Relaxed structures from a DFT study of an ordered monolayer of the carboxylic acid C7H5F9O2 (R-COOH → RCOO* + ½ H2, R = 1H,1H,2H,2H-perfluorohexyl) on bare Mo(110)

They can include metastable forms, forms that only their symmetry keeps from distorting, and reference structures, such as a clean host or a free molecule. Many lattices were held, and may come from another functional. Learned potentials proposed many of the starting structures, and made any amorphous part.

A slab (7 C, 9 F, 4 H, 16 Mo and 2 O atoms), relaxed in rev-vdW-DF2 with the first 8 atoms held:
38
Lattice="-5.4456 0 0 -0.9076 -5.1342 0 0 0 36" pbc="T T F"
Mo -5.446 -3.851 1
Mo -2.723 -3.851 1
Mo -3.63 -1.284 1
Mo -0.908 -1.284 1
Mo -4.538 -2.567 3.223
Mo -1.815 -2.567 3.223
Mo -2.723 0 3.223
Mo 0 0 3.223
Mo -2.751 -3.861 5.447
Mo -5.45 -3.839 5.431
Mo -3.624 -1.299 5.48
Mo -0.894 -1.293 5.472
Mo -6.26 -5.1 7.602
Mo -3.626 -5.068 7.611
Mo -1.771 -2.586 7.626
Mo -4.531 -2.553 7.703
O -1.89 -1.157 9.211
O -4.998 -1.241 9.362
C -0.754 -1.909 9.539
H -4.812 -4.131 10.709
H -1.79 -3.312 10.763
C -0.945 -2.611 10.865
C -5.153 -3.336 11.397
H -4.327 -2.623 11.549
H -1.248 -1.834 11.588
F -0.967 -5.007 12.528
C -5.51 -3.971 12.73
F -2.899 -0.478 12.83
C -4.312 -4.545 13.538
F -0.685 -3.043 13.533
F -3.352 -3.573 13.605
F -4.672 -0.865 14.929
C -4.634 -5.016 14.994
F -1.988 -1.527 15.22
F -5.12 -3.961 15.711
C -2.529 -0.447 15.818
F -2.485 -4.637 15.987
F -2.989 -0.816 17.036

A slab (7 C, 9 F, 4 H, 16 Mo and 2 O atoms), relaxed in rev-vdW-DF2 with the first 8 atoms held:
38
Lattice="-5.4456 0 0 -0.9076 -5.1342 0 0 0 36" pbc="T T F"
Mo -5.446 -3.851 1
Mo -2.723 -3.851 1
Mo -3.63 -1.284 1
Mo -0.908 -1.284 1
Mo -4.538 -2.567 3.223
Mo -1.815 -2.567 3.223
Mo -2.723 0 3.223
Mo 0 0 3.223
Mo -2.731 -3.849 5.424
Mo -5.456 -3.864 5.458
Mo -3.607 -1.296 5.476
Mo -0.901 -1.298 5.483
Mo -0.943 -5.036 7.574
Mo -4.418 -2.555 7.636
Mo -3.557 -5.114 7.671
Mo -1.728 -2.607 7.695
O -4.229 -0.873 9.055
O -2.023 -1.348 9.382
C -3.3 -1.891 9.484
H -4.597 -3.084 10.693
H -2.255 -4.138 10.803
C -3.687 -2.474 10.824
C -2.567 -3.304 11.457
H -3.944 -1.632 11.489
H -1.689 -2.668 11.653
F -4.013 -4.861 12.524
C -3.055 -3.885 12.77
F -0.53 -0.471 12.941
F -3.665 -2.909 13.523
C -1.937 -4.53 13.642
F -0.939 -3.607 13.788
F -2.417 -0.837 14.928
C -2.36 -5.014 15.066
F -5.184 -1.549 15.344
F -2.866 -3.96 15.769
C -0.315 -0.49 15.947
F -5.723 -4.697 16.216
F -0.859 -0.904 17.115

A slab (7 C, 9 F, 4 H, 20 Mo and 2 O atoms), relaxed in rev-vdW-DF2 with the first 10 atoms held:
42
Lattice="-6.3532 2.5671 0 -0.9076 -5.1342 0 0 0 36" pbc="T T F"
Mo -2.723 -3.851 1
Mo -6.353 -1.284 1
Mo -3.63 -1.284 1
Mo -0.908 -1.284 1
Mo -4.538 1.284 1
Mo -4.538 -2.567 3.223
Mo -1.815 -2.567 3.223
Mo -5.446 0 3.223
Mo -2.723 0 3.223
Mo 0 0 3.223
Mo -6.358 -1.315 5.441
Mo -3.608 -1.252 5.425
Mo -2.723 -3.841 5.474
Mo -0.914 -1.287 5.471
Mo -4.546 1.286 5.469
Mo -1.816 -2.575 7.545
Mo -4.566 -2.505 7.602
Mo -5.453 -0.038 7.575
Mo -0.086 -0.067 7.705
Mo -2.701 0.005 7.664
O -5.757 1.221 9.327
O -3.412 1.294 9.284
C -5.507 -3.185 9.552
H -0.722 -3.581 10.331
C -5.475 -2.406 10.849
H -4.649 -1.677 10.801
C -6.804 -1.712 11.147
H -0.352 0.114 11.246
H -5.237 -3.123 11.656
F -2.027 -1.875 11.933
F -5.794 0.111 12.297
C -6.714 -0.918 12.43
F -2.688 -3.794 12.834
C -1.709 -2.835 12.869
F -6.271 -1.723 13.456
F -3.534 -0.659 13.83
C -1.721 -2.179 14.288
F -0.784 -1.186 14.315
C -3.085 -1.558 14.734
F -4.012 -2.526 14.897
F -1.403 -3.117 15.227
F -2.906 -0.926 15.915

A slab (7 C, 9 F, 4 H, 20 Mo and 2 O atoms), relaxed in rev-vdW-DF2 with the first 10 atoms held:
42
Lattice="-6.3532 2.5671 0 -0.9076 -5.1342 0 0 0 36" pbc="T T F"
Mo -2.723 -3.851 1
Mo -6.353 -1.284 1
Mo -3.63 -1.284 1
Mo -0.908 -1.284 1
Mo -4.538 1.284 1
Mo -4.538 -2.567 3.223
Mo -1.815 -2.567 3.223
Mo -5.446 0 3.223
Mo -2.723 0 3.223
Mo 0 0 3.223
Mo -3.626 -1.264 5.437
Mo -0.904 -1.314 5.447
Mo -4.529 1.307 5.445
Mo -2.708 -3.869 5.468
Mo -6.348 -1.305 5.476
Mo -1.893 -2.505 7.605
Mo -5.452 -0.079 7.607
Mo -2.681 -0.055 7.578
Mo -4.485 -2.676 7.663
Mo -6.33 2.522 7.694
O -0.637 -3.41 9.06
O -5.684 -2.645 9.385
C -5.682 -1.253 9.497
H -3.165 -0.547 10.385
C -5.294 -0.696 10.843
H -5.476 0.391 10.833
H -3.631 -2.068 11.193
C -3.824 -0.983 11.162
H -5.949 -1.152 11.608
F -1.167 0.094 12.006
C -3.437 -0.385 12.496
F -3.648 0.987 12.484
F -1.657 -1.949 12.724
C -1.947 -0.617 12.889
F -4.222 -0.905 13.499
F -6.512 -2.28 13.874
C -1.557 -0.211 14.348
F -2.77 -4.027 14.533
F -6.068 0.858 14.67
C -6.406 2.165 14.716
F -2.27 -0.964 15.234
F -7.113 -2.512 15.971

A slab (7 C, 9 F, 4 H, 20 Mo and 2 O atoms), relaxed in rev-vdW-DF2 with the first 10 atoms held:
42
Lattice="-6.3532 2.5671 0 -0.9076 -5.1342 0 0 0 36" pbc="T T F"
Mo -2.723 -3.851 1
Mo -6.353 -1.284 1
Mo -3.63 -1.284 1
Mo -0.908 -1.284 1
Mo -4.538 1.284 1
Mo -4.538 -2.567 3.223
Mo -1.815 -2.567 3.223
Mo -5.446 0 3.223
Mo -2.723 0 3.223
Mo 0 0 3.223
Mo -3.643 -1.308 5.446
Mo -0.889 -1.254 5.432
Mo -2.724 -3.857 5.472
Mo -6.345 -1.276 5.455
Mo -4.544 1.286 5.471
Mo -1.781 -2.589 7.569
Mo -5.402 -0.047 7.598
Mo -2.759 -0.01 7.576
Mo -4.591 -2.546 7.666
Mo -0.018 -0.079 7.69
O -3.121 -2.816 9.234
O -1.431 0.116 9.339
C -2.082 -3.675 9.538
H -6.039 -1.995 10.391
H -1.097 -2.224 10.714
C -1.408 -3.275 10.831
F -4.785 -0.047 11.239
C -6.594 -1.595 11.262
H -2.179 -3.289 11.616
H -6.948 -2.458 11.847
C -5.599 -0.795 12.081
F -4.264 -2.741 12.221
F -2.546 -0.721 12.644
F -6.231 0.116 12.909
C -4.701 -1.687 12.984
C -3.457 -1 13.628
F -5.49 -2.185 13.987
F -2.403 -3.073 14.249
F -3.844 0.169 14.216
C -2.719 -1.842 14.721
F -1.579 -1.202 15.064
F -3.483 -1.982 15.823

A slab (7 C, 9 F, 4 H, 24 Mo and 2 O atoms), relaxed in rev-vdW-DF2 with the first 12 atoms held:
46
Lattice="0 7.7012 0 -5.4456 0 0 0 0 36" pbc="T T F"
Mo -4.538 1.284 1
Mo -1.815 1.284 1
Mo -2.723 3.851 1
Mo 0 3.851 1
Mo -3.63 6.418 1
Mo -0.908 6.418 1
Mo -2.723 0 3.223
Mo 0 0 3.223
Mo -3.63 2.567 3.223
Mo -0.908 2.567 3.223
Mo -4.538 5.134 3.223
Mo -1.815 5.134 3.223
Mo -1.795 1.294 5.415
Mo -0.029 3.852 5.431
Mo -4.522 1.273 5.471
Mo -2.746 3.862 5.476
Mo -3.63 6.414 5.498
Mo -0.908 6.424 5.499
Mo -3.636 2.571 7.544
Mo -2.633 0.034 7.647
Mo -0.913 2.546 7.55
Mo -4.639 5.079 7.645
Mo -5.423 0.026 7.687
Mo -1.848 5.055 7.694
O -3.257 5.331 9.31
O -4.015 7.54 9.313
C -2.982 6.665 9.587
H -1.433 1.07 10.217
H -1.354 6.306 10.917
C -2.28 6.903 10.908
C -1.984 0.687 11.1
H -2.922 1.26 11.172
F -5.385 2.73 11.27
H -2.931 6.529 11.718
F -1.882 3.267 12.206
F -5.423 0.262 12.33
C -1.155 0.996 12.322
C -0.749 2.505 12.361
F -4.565 4.948 12.482
F -1.831 0.675 13.479
C -5.443 3.015 13.627
C -5.158 4.555 13.638
F -4.244 2.368 13.713
F -0.856 5.255 13.795
F -0.73 2.743 14.745
F -4.328 4.841 14.663

A slab (7 C, 9 F, 4 H, 24 Mo and 2 O atoms), relaxed in rev-vdW-DF2 with the first 12 atoms held:
46
Lattice="-8.1684 0 0 -0.9076 -5.1342 0 0 0 36" pbc="T T F"
Mo -8.168 -3.851 1
Mo -5.446 -3.851 1
Mo -2.723 -3.851 1
Mo -6.353 -1.284 1
Mo -3.63 -1.284 1
Mo -0.908 -1.284 1
Mo -7.261 -2.567 3.223
Mo -4.538 -2.567 3.223
Mo -1.815 -2.567 3.223
Mo -5.446 0 3.223
Mo -2.723 0 3.223
Mo 0 0 3.223
Mo -5.448 -3.89 5.439
Mo -2.697 -3.818 5.424
Mo -8.169 -3.855 5.467
Mo -6.356 -1.292 5.459
Mo -3.635 -1.286 5.47
Mo -0.912 -1.266 5.47
Mo -9.036 -5.126 7.588
Mo -3.644 -5.068 7.609
Mo -7.312 -2.595 7.555
Mo -4.538 -2.605 7.567
Mo -1.799 -2.54 7.677
Mo -5.501 -0.087 7.694
O -4.786 -1.364 9.319
O -2.443 -1.247 9.317
C -3.642 -0.615 9.566
H -6.038 -3.492 10.188
H -6.762 -4.964 10.894
C -4.601 -4.974 10.869
H -3.747 -4.279 10.912
C -5.936 -4.243 10.996
F -7.492 -1.751 11.505
H -3.582 -0.57 11.691
F -8.473 -3.698 11.915
C -6.127 -3.525 12.309
C -7.525 -2.819 12.374
F -5.158 -2.557 12.501
F -1.096 -0.39 13.06
F -2.185 -2.285 13.295
F -6.029 -4.403 13.369
C -7.993 -2.315 13.773
C -1.176 -1.527 13.788
F -7.033 -1.497 14.294
F -8.164 -3.391 14.596
F -1.468 -1.198 15.065

A slab (7 C, 9 F, 4 H, 24 Mo and 2 O atoms), relaxed in rev-vdW-DF2 with the first 12 atoms held:
46
Lattice="0 7.7012 0 -5.4456 0 0 0 0 36" pbc="T T F"
Mo -4.538 1.284 1
Mo -1.815 1.284 1
Mo -2.723 3.851 1
Mo 0 3.851 1
Mo -3.63 6.418 1
Mo -0.908 6.418 1
Mo -2.723 0 3.223
Mo 0 0 3.223
Mo -3.63 2.567 3.223
Mo -0.908 2.567 3.223
Mo -4.538 5.134 3.223
Mo -1.815 5.134 3.223
Mo -4.546 1.269 5.439
Mo -0.893 6.426 5.438
Mo -1.836 1.295 5.494
Mo -2.741 3.855 5.481
Mo -0.002 3.854 5.487
Mo -3.616 6.439 5.462
Mo -2.766 0.01 7.598
Mo -0.872 2.506 7.583
Mo -0.014 7.662 7.592
Mo -3.732 2.555 7.704
Mo -1.874 5.096 7.651
Mo -4.612 5.18 7.672
O -2.08 3.488 9.118
O -4.303 3.958 9.364
C -3.021 4.495 9.523
H -0.718 5.284 10.405
F -2.322 7.696 10.447
F -0.128 7.555 10.84
C -2.817 5.006 10.937
H -3.603 5.754 11.12
C -1.419 5.585 11.203
C -1.364 7.101 11.269
H -3.015 4.162 11.619
F -1.019 2.174 11.863
H -1.002 5.194 12.145
F -3.14 1.776 12.395
C -1.841 1.532 12.746
C -1.59 7.69 12.691
F -2.676 7.067 13.253
F -0.49 7.388 13.453
C -1.603 2.182 14.146
F -2.054 3.462 14.116
F -0.288 2.206 14.453
F -2.273 1.511 15.107
